First-principles data

Cleavage through a sheet of interstitial O in the (111) plane of Ir (Fm-3m) (3.91 O per nm² or 1 per 4 primitive cells of the plane, neutral cell, cut between atomic planes 2.22 Å apart) was studied in PBEsol on rescaled r2SCAN geometries (remark: not checked against measurements), where its rigid ΔW_sep per O atom (doped minus pure crystal) equals -2.96 eV, its ideal cleavage strength (rigid separation, estimated at the opening where the r2SCAN stress peaks) equals 31.7 GPa and its relative shift of the maximum traction from the pure-crystal value, estimated at the opening of maximum traction in r2SCAN equals -29.1 %.